Simulation summary

ilmenite-type ZnTiO3 [R-3], neutral Ti-site vacancy by r²SCAN → change in total supercell magnetisation on introducing a vacancy 0.00 Bohr magnetons
pyrochlore Lu2Sn2O7, neutral O-site vacancy by r2SCANh → change in total supercell magnetisation on introducing a vacancy 0.00 Bohr magnetons
rhombohedral ZnBe3Te4 [R3m], neutral Te-site vacancy by r2SCAN+rVV10 → change in total supercell magnetisation on introducing a vacancy 0.00 Bohr magnetons
trigonal MgIr2O6 [P-31m], neutral O-site vacancy by r²SCAN → change in total supercell magnetisation on introducing a vacancy 0.00 Bohr magnetons
Al4B6O15 [R3], neutral O vacancy by r²SCAN → change in total supercell magnetisation on introducing a vacancy 0.00 Bohr magnetons
half-Heusler ZrNiSn, neutral Ni-site vacancy by r²SCAN → change in total supercell magnetisation on introducing a vacancy 0.00 Bohr magnetons
trigonal TiNb2O6 [P321], neutral O-site vacancy by r²SCAN → change in total supercell magnetisation on introducing a vacancy -4.07 Bohr magnetons
monoclinic CuCdAlTe3 [Cm], neutral Cd-site vacancy by r2SCAN+rVV10 → change in total supercell magnetisation on introducing a vacancy 0.00 Bohr magnetons
hexagonal ThPdAl [P-62m], neutral Th-site vacancy by DFT-LDA → change in total supercell magnetisation on introducing a vacancy 0.00 Bohr magnetons
Chevrel-phase TlMo6Se8, neutral Se-site vacancy by r²SCAN → change in total supercell magnetisation on introducing a vacancy 0.00 Bohr magnetons
Ti2SiC MAX phase, neutral Si-site vacancy by r²SCAN → change in total supercell magnetisation on introducing a vacancy 0.00 Bohr magnetons
tetragonal CuMg2AlSe4 [I-42m], neutral Se-site vacancy by r²SCAN → change in total supercell magnetisation on introducing a vacancy 0.00 Bohr magnetons
rhombohedral perovskite LaAlO3, neutral O-site vacancy by HSE → change in total supercell magnetisation on introducing a vacancy 0.00 Bohr magnetons
Nb2VSe4 [C2/m], neutral Se vacancy by r2SCAN+rVV10 → change in total supercell magnetisation on introducing a vacancy 0.11 Bohr magnetons
Ca2FeIrO6 [P21/c], neutral O vacancy by r²SCAN → change in total supercell magnetisation on introducing a vacancy 0.05 Bohr magnetons
L21 Ru2FeSi, neutral Fe-site vacancy by r2SCAN+rVV10 → change in total supercell magnetisation on introducing a vacancy -7.56 Bohr magnetons
monoclinic Sr5Ti2N6 [C2/c], neutral N-site vacancy by r²SCAN → change in total supercell magnetisation on introducing a vacancy 1 Bohr magnetons
alpha-quartz GeO2 [P3_121], neutral Ge-site vacancy by r²SCAN → change in total supercell magnetisation on introducing a vacancy 0.00 Bohr magnetons
Mg5Au2Cd4 [C2/m], neutral Cd vacancy by r²SCAN → change in total supercell magnetisation on introducing a vacancy 0.00 Bohr magnetons
trigonal Sc2ThN3 [P-3m1], neutral N-site vacancy by r²SCAN → change in total supercell magnetisation on introducing a vacancy 0.00 Bohr magnetons
orthorhombic K2Pd3S4 [Fddd], neutral S-site vacancy by r²SCAN → change in total supercell magnetisation on introducing a vacancy 0.00 Bohr magnetons
scheelite-type GdVO4, neutral vanadium-site vacancy by r2SCAN+U → change in total supercell magnetisation on introducing a vacancy 1 Bohr magnetons
tetragonal TiSn4O10 [P4_2/mnm], neutral O-site vacancy by r²SCAN → change in total supercell magnetisation on introducing a vacancy 0.00 Bohr magnetons
tetragonal Cu2Au6Ga [P4_2/mnm], neutral Cu-site vacancy by r²SCAN → change in total supercell magnetisation on introducing a vacancy 0.00 Bohr magnetons